DFT results

Crystal  Space group  Case  Functional  Li interstitial migration barrier (MLIP) [eV]  MLFF-predicted migration energy E$_m$ for 3D diffusion of Li_i [eV]
tribarium silicate (Ba$_3$SiO$_5$)  I4/mcm, no. 140  ion: Li, by: interstitial  the learned potential PET-MAD (on structures that it relaxed and DFT didn't)  0.54  0.94